At the r2SCAN+rVV10 level, the etch step HF(g) → F (on 3 Zn) + H (on 1 O), with the surface's O-Zn parted (HF splitting its H-F bond, starting over Zn and O) on wurtzite ZnO(10-10) fluorinated to 11.9 F nm⁻² (1.34 nm² supercell) (remark: not checked against measurements; other bonds change too; the surface is metastable, as it has a lower form) shows an energy change for the same dissociation from isolated reactants to the lowest-energy product found, in any bonding arrangement of -1.30 eV.